Relaxed structures from a DFT study of trisilylamine adsorbed on α-cristobalite SiO2(101) with 4.9 Si-CH3 per nm²

They can include metastable forms and reference structures, such as a clean host or a free molecule. Learned potentials proposed many of the starting structures, and made any amorphous part.

A slab (C8H41NO56Si35), relaxed in r2SCAN+rVV10 with the first 40 atoms held:
141
Lattice="12.8567 0 0 -2.0524 12.6918 0 0 0 30" pbc="T T F"
H 7.08 2.814 5
H 3.353 5.987 5
H -0.375 9.16 5
H 8.755 12.333 5
H 1.73 0.184 5.474
H 10.859 3.357 5.474
H 7.132 6.53 5.474
H 3.405 9.703 5.474
O 5.86 1.102 6.332
O 2.133 4.275 6.332
O 11.262 7.448 6.332
O 7.535 10.621 6.332
Si 6.589 2.542 6.355
Si 2.862 5.715 6.355
Si -0.866 8.888 6.355
Si 8.264 12.061 6.355
Si 2.254 0.294 6.843
O 9.267 0.518 6.773
Si 11.383 3.467 6.843
O 5.539 3.691 6.773
Si 7.656 6.64 6.843
O 1.812 6.864 6.773
Si 3.929 9.813 6.843
O 10.941 10.037 6.773
O 0 2.816 6.898
O 9.129 5.989 6.898
O 5.402 9.162 6.898
O 1.675 12.335 6.898
Si 5.232 0.017 7.345
O 2.383 1.84 7.29
Si 1.505 3.19 7.345
O 11.512 5.013 7.29
Si 10.634 6.363 7.345
O 7.785 8.186 7.29
Si 6.907 9.536 7.345
O 4.058 11.358 7.29
O 7.806 2.577 7.414
O 4.078 5.75 7.414
O 0.351 8.923 7.414
O 9.48 12.096 7.414
Si 9.104 1.719 7.842
Si 5.375 4.893 7.841
Si 1.648 8.066 7.841
Si 10.777 11.239 7.842
O 10.408 2.673 7.865
O 6.68 5.845 7.865
O 2.954 9.018 7.865
O -0.774 12.19 7.865
O 5.272 0.63 8.843
O 1.552 3.824 8.834
O 10.675 6.972 8.844
O 6.952 10.147 8.843
O 8.899 1.119 9.324
O 5.163 4.293 9.321
O 1.435 7.469 9.322
O 10.56 10.646 9.324
Si 4.736 0.357 10.34
O 0.254 2.103 10.299
Si 1.005 3.533 10.323
Si 10.137 6.711 10.342
Si 6.415 9.881 10.34
O 9.369 5.293 10.38
O 5.66 8.456 10.373
O 1.936 11.62 10.367
O 11.004 0.598 10.85
Si 9.54 1.277 10.797
O 3.7 1.519 10.766
O 7.267 3.758 10.835
Si 5.805 4.442 10.794
O -0.033 4.686 10.769
O 3.546 6.939 10.827
Si 2.081 7.615 10.794
O 9.117 7.891 10.756
O -0.187 10.113 10.823
Si -1.648 10.8 10.794
O 5.383 11.052 10.751
O 9.691 2.83 11.225
O 5.961 5.994 11.227
O 2.227 9.165 11.237
O -1.487 12.353 11.223
Si 12.506 1.001 11.326
O 5.948 0.394 11.415
O 2.208 3.551 11.407
Si 8.755 4.154 11.358
O 11.35 6.735 11.414
Si 5.035 7.325 11.353
O 7.622 9.917 11.42
Si 1.302 10.497 11.351
O 8.563 0.528 11.842
O 4.826 3.695 11.837
O 1.111 6.856 11.836
O 10.238 10.058 11.848
Si 5.217 12.242 11.845
Si 3.532 2.716 11.852
Si -0.19 5.887 11.854
Si 8.946 9.076 11.855
C 12.502 1.648 13.055
C 8.68 4.701 13.118
C 4.957 7.886 13.108
C 1.208 11.075 13.101
H 0.456 2.356 13.232
H 4.151 8.613 13.227
H 0.39 11.791 13.203
H 11.561 2.165 13.261
H 7.835 5.378 13.259
H 9.583 5.223 13.438
H 5.882 8.355 13.444
H 2.12 11.565 13.441
C 3.354 2.084 13.572
C -0.365 5.265 13.579
H 8.003 7.634 13.616
C 8.772 8.404 13.56
H 4.197 10.896 13.647
C 5.044 11.575 13.553
H 2.529 1.379 13.674
H 11.709 4.512 13.674
H 12.601 0.837 13.777
H 8.531 3.84 13.773
H 4.744 7.04 13.765
H 1 10.234 13.766
H 5.942 11.011 13.817
H 8.546 11.859 13.839
H 4.271 1.576 13.877
H 0.574 4.815 13.908
H 9.717 7.958 13.878
H 3.182 2.909 14.268
H -0.596 6.088 14.259
H 8.517 9.192 14.272
H 4.92 12.38 14.281
H 9.393 0.755 15.23
H 10.759 10.509 15.205
Si 8.229 12.257 15.232
H -0.599 12.358 15.659
H 7.522 11.125 15.888
H 11.639 2.662 16.002
N 11.717 0 16.106
Si -1.814 11.64 16.124
Si 11.778 1.519 16.94
H -1.542 11.11 17.484
H 0.238 1.601 17.62
H 10.697 1.62 17.953

A slab (C8H41NO56Si35), relaxed in r2SCAN+rVV10 with the first 40 atoms held:
141
Lattice="12.8567 0 0 -2.0524 12.6918 0 0 0 30" pbc="T T F"
H 7.08 2.814 5
H 3.353 5.987 5
H -0.375 9.16 5
H 8.755 12.333 5
H 1.73 0.184 5.474
H 10.859 3.357 5.474
H 7.132 6.53 5.474
H 3.405 9.703 5.474
O 5.86 1.102 6.332
O 2.133 4.275 6.332
O 11.262 7.448 6.332
O 7.535 10.621 6.332
Si 6.589 2.542 6.355
Si 2.862 5.715 6.355
Si -0.866 8.888 6.355
Si 8.264 12.061 6.355
Si 2.254 0.294 6.843
O 9.267 0.518 6.773
Si 11.383 3.467 6.843
O 5.539 3.691 6.773
Si 7.656 6.64 6.843
O 1.812 6.864 6.773
Si 3.929 9.813 6.843
O 10.941 10.037 6.773
O 0 2.816 6.898
O 9.129 5.989 6.898
O 5.402 9.162 6.898
O 1.675 12.335 6.898
Si 5.232 0.017 7.345
O 2.383 1.84 7.29
Si 1.505 3.19 7.345
O 11.512 5.013 7.29
Si 10.634 6.363 7.345
O 7.785 8.186 7.29
Si 6.907 9.536 7.345
O 4.058 11.358 7.29
O 7.806 2.577 7.414
O 4.078 5.75 7.414
O 0.351 8.923 7.414
O 9.48 12.096 7.414
Si 9.104 1.719 7.842
Si 5.375 4.893 7.841
Si 1.648 8.066 7.841
Si 10.777 11.239 7.841
O 10.408 2.673 7.865
O 6.68 5.845 7.865
O 2.954 9.018 7.865
O -0.773 12.19 7.865
O 5.273 0.63 8.843
O 1.552 3.825 8.833
O 10.675 6.972 8.843
O 6.952 10.148 8.843
O 8.898 1.119 9.323
O 5.163 4.293 9.321
O 1.435 7.469 9.322
O 10.561 10.645 9.323
Si 4.738 0.358 10.34
O 0.257 2.104 10.298
Si 1.007 3.534 10.322
Si 10.138 6.712 10.342
Si 6.416 9.882 10.34
O 9.371 5.293 10.38
O 5.663 8.455 10.371
O 1.938 11.621 10.367
O 11.006 0.598 10.844
Si 9.541 1.276 10.796
O 3.702 1.52 10.765
O 7.268 3.758 10.835
Si 5.806 4.442 10.794
O -0.032 4.687 10.768
O 3.548 6.939 10.824
Si 2.082 7.615 10.793
O 9.117 7.891 10.756
O -0.185 10.113 10.821
Si -1.646 10.8 10.792
O 5.383 11.051 10.752
O 9.692 2.829 11.223
O 5.963 5.994 11.227
O 2.229 9.165 11.236
O -1.486 12.353 11.22
Si 12.507 1.001 11.322
Si 1.304 10.498 11.35
O 5.951 0.396 11.414
O 2.21 3.552 11.406
Si 8.757 4.153 11.357
O 11.352 6.737 11.413
Si 5.037 7.325 11.351
O 7.624 9.918 11.419
O 8.566 0.527 11.841
O 4.827 3.696 11.837
O 1.114 6.856 11.836
O 10.24 10.058 11.846
Si 5.218 12.242 11.845
Si 3.533 2.717 11.851
Si -0.189 5.888 11.853
Si 8.947 9.077 11.854
C 12.497 1.647 13.052
C 8.681 4.7 13.118
C 4.956 7.889 13.105
C 1.208 11.076 13.099
H 11.565 2.181 13.249
H 0.464 2.337 13.24
H 4.159 8.627 13.218
H 0.382 11.782 13.203
H 7.829 5.367 13.263
H 9.579 5.231 13.435
H 5.886 8.345 13.447
H 2.116 11.577 13.436
C 3.355 2.084 13.571
C -0.364 5.266 13.578
H 8.014 7.626 13.614
C 8.773 8.406 13.56
C 5.045 11.579 13.555
H 2.538 1.369 13.668
H 11.704 4.52 13.674
H 4.19 10.911 13.654
H 12.573 0.832 13.773
H 8.546 3.837 13.774
H 4.727 7.046 13.762
H 1.012 10.233 13.767
H 5.938 11.004 13.814
H 8.527 11.864 13.822
H 4.277 1.586 13.88
H 0.572 4.809 13.904
H 9.723 7.973 13.883
H 3.171 2.907 14.266
H -0.588 6.09 14.259
H 8.505 9.193 14.268
H 4.936 12.386 14.282
H 10.808 10.578 15.013
H 9.407 0.767 15.237
Si 8.228 12.257 15.22
H -0.58 12.405 15.632
H 7.511 11.132 15.876
Si -1.786 11.633 16.024
H 11.662 2.638 16.053
N 9.679 12.667 16.079
Si 11.796 1.469 16.958
H -1.517 10.996 17.338
H 0.253 1.528 17.646
H 10.711 1.543 17.968

A slab (C8H41NO56Si35), relaxed in r2SCAN+rVV10 with the first 40 atoms held:
141
Lattice="12.8567 0 0 -2.0524 12.6918 0 0 0 30" pbc="T T F"
H 7.08 2.814 5
H 3.353 5.987 5
H -0.375 9.16 5
H 8.755 12.333 5
H 1.73 0.184 5.474
H 10.859 3.357 5.474
H 7.132 6.53 5.474
H 3.405 9.703 5.474
O 5.86 1.102 6.332
O 2.133 4.275 6.332
O 11.262 7.448 6.332
O 7.535 10.621 6.332
Si 6.589 2.542 6.355
Si 2.862 5.715 6.355
Si -0.866 8.888 6.355
Si 8.264 12.061 6.355
Si 2.254 0.294 6.843
O 9.267 0.518 6.773
Si 11.383 3.467 6.843
O 5.539 3.691 6.773
Si 7.656 6.64 6.843
O 1.812 6.864 6.773
Si 3.929 9.813 6.843
O 10.941 10.037 6.773
O 0 2.816 6.898
O 9.129 5.989 6.898
O 5.402 9.162 6.898
O 1.675 12.335 6.898
Si 5.232 0.017 7.345
O 2.383 1.84 7.29
Si 1.505 3.19 7.345
O 11.512 5.013 7.29
Si 10.634 6.363 7.345
O 7.785 8.186 7.29
Si 6.907 9.536 7.345
O 4.058 11.358 7.29
O 7.806 2.577 7.414
O 4.078 5.75 7.414
O 0.351 8.923 7.414
O 9.48 12.096 7.414
Si 9.103 1.72 7.841
Si 5.375 4.893 7.842
Si 1.649 8.066 7.842
Si 10.777 11.239 7.841
O 10.408 2.672 7.866
O 6.681 5.845 7.865
O 2.953 9.019 7.865
O -0.774 12.191 7.865
O 5.273 0.626 8.843
O 1.551 3.802 8.843
O 10.674 6.977 8.843
O 6.954 10.17 8.834
O 8.89 1.123 9.322
O 5.159 4.3 9.324
O 1.444 7.466 9.324
O 10.565 10.639 9.321
Si 4.735 0.367 10.342
Si 1.013 3.537 10.34
Si 10.139 6.705 10.34
O 5.657 8.45 10.301
Si 6.408 9.88 10.323
O 0.258 2.111 10.372
O 9.391 5.276 10.367
O 1.915 11.64 10.38
O 11.001 0.593 10.827
Si 9.536 1.27 10.794
O 3.715 1.547 10.754
O 7.268 3.767 10.823
Si 5.808 4.454 10.793
O -0.019 4.708 10.751
O 3.55 6.944 10.847
Si 2.086 7.623 10.796
O 9.103 7.867 10.765
O -0.187 10.105 10.835
Si -1.649 10.789 10.794
O 5.37 11.034 10.768
O 9.683 2.82 11.236
O 5.968 6.008 11.222
O 2.237 9.176 11.223
O -1.492 12.341 11.227
Si 5.051 7.347 11.325
O 5.948 0.391 11.414
Si 12.491 0.98 11.352
O 2.22 3.572 11.419
Si 8.757 4.152 11.351
O 11.352 6.743 11.414
O 7.611 9.899 11.407
Si 1.301 10.5 11.357
O 8.566 0.511 11.836
O 4.836 3.713 11.847
Si -0.185 5.897 11.845
O 1.11 6.875 11.842
O 10.229 10.043 11.837
Si 3.544 2.731 11.854
Si 8.934 9.064 11.852
Si 5.212 12.235 11.854
C 12.412 1.543 13.107
C 8.663 4.73 13.101
C 5.043 7.992 13.055
C 1.226 11.047 13.118
H 11.605 2.268 13.225
H 7.839 5.438 13.205
H 5.861 8.69 13.24
H 4.107 8.519 13.255
H 0.377 11.718 13.262
H 0.48 2.014 13.442
H 9.572 5.228 13.437
H 2.126 11.575 13.436
H 2.602 1.286 13.615
C 3.369 2.059 13.559
H 11.649 4.554 13.647
C -0.358 5.231 13.553
C 8.756 8.431 13.572
C 5.037 11.611 13.578
H 7.937 7.719 13.669
H 4.252 10.86 13.672
H 12.202 0.697 13.765
H 8.465 3.887 13.767
H 0.538 4.664 13.816
H 3.133 5.515 13.832
H 5.129 7.179 13.776
H 1.086 10.184 13.774
H 4.315 1.616 13.878
H 9.676 7.931 13.879
H 5.975 11.158 13.905
H 3.112 2.847 14.27
H -0.48 6.036 14.28
H 8.575 9.254 14.267
H 4.808 12.434 14.259
H 5.377 4.183 15.115
Si 2.822 5.901 15.23
H 1.939 7.095 15.244
H 6.858 6.027 15.646
H 2.11 4.767 15.878
Si 5.651 5.279 16.08
N 4.263 6.318 16.103
H 4.212 8.983 16.052
Si 4.324 7.82 16.969
H 5.928 4.698 17.417
H 5.631 7.876 17.671
H 3.228 7.909 17.965

A slab (C8H41NO56Si35), relaxed in r2SCAN+rVV10 with the first 40 atoms held:
141
Lattice="12.8567 0 0 -2.0524 12.6918 0 0 0 30" pbc="T T F"
H 7.08 2.814 5
H 3.353 5.987 5
H -0.375 9.16 5
H 8.755 12.333 5
H 1.73 0.184 5.474
H 10.859 3.357 5.474
H 7.132 6.53 5.474
H 3.405 9.703 5.474
O 5.86 1.102 6.332
O 2.133 4.275 6.332
O 11.262 7.448 6.332
O 7.535 10.621 6.332
Si 6.589 2.542 6.355
Si 2.862 5.715 6.355
Si -0.866 8.888 6.355
Si 8.264 12.061 6.355
Si 2.254 0.294 6.843
O 9.267 0.518 6.773
Si 11.383 3.467 6.843
O 5.539 3.691 6.773
Si 7.656 6.64 6.843
O 1.812 6.864 6.773
Si 3.929 9.813 6.843
O 10.941 10.037 6.773
O 0 2.816 6.898
O 9.129 5.989 6.898
O 5.402 9.162 6.898
O 1.675 12.335 6.898
Si 5.232 0.017 7.345
O 2.383 1.84 7.29
Si 1.505 3.19 7.345
O 11.512 5.013 7.29
Si 10.634 6.363 7.345
O 7.785 8.186 7.29
Si 6.907 9.536 7.345
O 4.058 11.358 7.29
O 7.806 2.577 7.414
O 4.078 5.75 7.414
O 0.351 8.923 7.414
O 9.48 12.096 7.414
Si 9.103 1.72 7.841
Si 5.375 4.893 7.842
Si 1.649 8.066 7.842
Si 10.777 11.239 7.841
O 10.408 2.672 7.866
O 6.681 5.845 7.865
O 2.953 9.019 7.865
O -0.774 12.191 7.865
O 5.273 0.626 8.843
O 1.551 3.802 8.843
O 10.674 6.976 8.843
O 6.954 10.17 8.834
O 8.89 1.123 9.322
O 5.159 4.3 9.324
O 1.444 7.465 9.324
O 10.565 10.639 9.321
Si 4.735 0.366 10.342
Si 1.013 3.536 10.34
Si 10.139 6.705 10.34
O 5.657 8.45 10.302
Si 6.408 9.88 10.323
O 0.258 2.111 10.372
O 9.391 5.276 10.368
O 1.915 11.639 10.38
O 11.001 0.593 10.826
Si 9.536 1.269 10.793
O 3.715 1.546 10.754
O 7.268 3.767 10.823
Si 5.808 4.454 10.793
O -0.02 4.707 10.75
O 3.55 6.944 10.847
Si 2.086 7.622 10.796
O 9.103 7.867 10.765
O -0.187 10.105 10.834
Si -1.649 10.789 10.794
O 5.37 11.034 10.768
O 9.683 2.82 11.235
O 5.968 6.007 11.223
O 2.237 9.176 11.223
O -1.492 12.341 11.226
Si 5.051 7.346 11.326
O 5.948 0.391 11.414
Si 12.49 0.98 11.352
O 2.22 3.572 11.419
Si 8.757 4.152 11.351
O 11.352 6.743 11.413
O 7.611 9.899 11.407
Si 1.301 10.5 11.357
O 8.566 0.511 11.836
O 4.836 3.712 11.847
Si -0.186 5.897 11.845
O 1.11 6.874 11.842
O 10.229 10.043 11.837
Si 3.543 2.731 11.854
Si 8.934 9.064 11.852
Si 5.212 12.234 11.854
C 12.411 1.542 13.107
C 8.663 4.728 13.101
C 5.041 7.991 13.056
C 1.226 11.046 13.118
H 11.605 2.269 13.224
H 7.835 5.433 13.207
H 5.865 8.68 13.245
H 4.11 8.528 13.25
H 0.376 11.716 13.262
H 0.48 2.012 13.443
H 9.57 5.231 13.437
H 2.126 11.575 13.436
H 2.603 1.285 13.614
C 3.369 2.058 13.559
H 11.646 4.555 13.646
C -0.36 5.23 13.552
C 8.756 8.431 13.572
C 5.037 11.611 13.578
H 7.941 7.713 13.668
H 4.251 10.863 13.673
H 12.198 0.697 13.764
H 8.47 3.885 13.768
H 0.535 4.662 13.816
H 3.121 5.513 13.837
H 5.114 7.176 13.777
H 1.087 10.183 13.774
H 4.315 1.616 13.878
H 9.679 7.935 13.881
H 5.975 11.155 13.904
H 3.11 2.846 14.27
H -0.48 6.036 14.28
H 8.569 9.253 14.266
H 4.812 12.434 14.259
H 5.368 4.182 15.118
Si 2.811 5.899 15.236
H 1.93 7.094 15.249
H 6.848 6.026 15.65
H 2.099 4.766 15.884
Si 5.641 5.277 16.083
N 4.253 6.316 16.107
H 4.212 8.981 16.057
Si 4.314 7.817 16.974
H 5.918 4.695 17.42
H 5.617 7.869 17.684
H 3.212 7.909 17.962
